DFT results

## BaSr2O3 (No. 15)
MACE-MPA-0 (machine-learned potential) results
volume: 19.0 Å³ per atom

## MgCr5Te8 (F-43m)
PBEsol results
density of states within about 0.4 eV of the Fermi level: 0.277 states/eV per atom
spin polarisation near the Fermi level: 89.61 %

## Hf4Pt3Co (No. 6)
SevenNet-0 (machine-learned potential) results
volume: 18.2 Å³ per atom

## In2STe2 (P2/m)
r²SCAN+D3(BJ) results
mean distance from the In site to its 6 nearest neighbours: 2.915 Å

## Ba3SrMg4 (No. 123), +3% uniaxial strain along [001], other dimensions held
HSE06 results
density of states within about 0.2 eV of the Fermi level: 0.704 states/eV per atom

## ZnN (No. 216), on the lattice of CoN
WC results
density of states within about 0.2 eV of the Fermi level: 0.607 states/eV per atom
mean Fermi velocity: 5.460 10⁵ m/s

## MnCuSi2 (No. 4)
r2SCAN results
mean distance from the Cu site to its 13 nearest neighbours: 2.590 Å

## C6Al2Cl10N2S4 (No. 2), at 6 GPa
HSE06+D3 results
computed smallest direct gap: 1.652 eV

## Ru3RhNiAl5 (No. 99)
r2SCAN results
elastic constant C44: 120.4 GPa
Poisson's ratio (Hill average): 0.266
longitudinal speed of sound in a polycrystal: 6.867 km/s
transverse speed of sound in a polycrystal: 3.877 km/s
elastic Debye temperature: 546.4 K

## B20 MnSi (P213), at 15 GPa
WC results
density of states within about 0.2 eV of the Fermi level: 0.741 states/eV per atom
spin polarisation near the Fermi level: -18.64 %
largest spin moment on one atom: 0.776 μB
experiment: MnSi (cubic B20, P213) at ambient pressure: ordered moment = 0.4 μB (for Mn, helimagnetic ordered state)

## C5H8F4N2O (No. 15), at 1.5 GPa
LDA results
computed smallest direct gap: 4.013 eV

## CoPt2Cu5 (No. 139)
EAM (force field) results
shear modulus (Hill average): 33.22 GPa
Young's modulus (Hill average): 92.94 GPa
elastic constant C11: 252.1 GPa
elastic constant C12: 60.38 GPa
elastic constant C13: 152.4 GPa
elastic constant C33: 152.8 GPa

## C16H10ZnN4O2 (No. 2), -2.4% uniaxial strain along [100]
r²SCAN+D3(BJ) results
remark: doubtful: the cell isn't fully relaxed
electron effective mass: 6.43 electron masses

## CoZn2Ge (No. 194)
r2SCAN results
density: 7.961 g/cm³
mean distance to the nearest neighbour: 2.429 Å
lattice constant a: 3.975 Å
lattice constant c: 7.999 Å
mean distance from the Co site to its 11 nearest neighbours: 2.568 Å

## V6CrGe (No. 200)
MACE-MPA-0 (machine-learned potential) results
longitudinal speed of sound in a polycrystal: 5.877 km/s
transverse speed of sound in a polycrystal: 3.206 km/s
elastic Debye temperature: 453.7 K

## BaWO4 (No. 141)
PBEsol results
computed band gap: 4.45 eV

## K2HgSiTe4 (P42/mcm), P-42m order with 0% unlike pairs
SevenNet-0 (machine-learned potential) results
formation energy: -0.51 eV per atom

## SnCdSeTe (No. 186)
rev-vdW-DF2 results
electron effective mass: 0.16 electron masses

## ZnTe (P6422), -3% biaxial strain in the (10-10) plane
bond-order (force field) results
energy relative to the unstrained cell: 15.38 meV/atom
mean in-plane stress, positive in tension: -3.441 GPa

## Ti2CrIr2NiGa2 (P-4m2)
r2SCAN results
remark: doubtful
volume: 13.8 Å³ per atom

## NaAgCdSeS (No. 156), -1.5% uniaxial strain along [1-100]
r2SCAN results
volume: 22.8 Å³ per atom

## Zr3PtPdNiSi3 (No. 189)
TM results
remark: doubtful: it includes the strain energy of another functional's geometry
formation energy: -0.87 eV per atom

## MgCeRu2P2 (P-3m1)
PET-OMat-S (machine-learned potential) results
elastic constant C44: 65.81 GPa
Poisson's ratio (Hill average): 0.270
longitudinal speed of sound in a polycrystal: 5.591 km/s
transverse speed of sound in a polycrystal: 3.138 km/s
elastic Debye temperature: 407.6 K

## LaPtGaN (No. 129), +2.4% uniaxial strain along [100]
HSE06 results
density of states within about 0.2 eV of the Fermi level: 0.245 states/eV per atom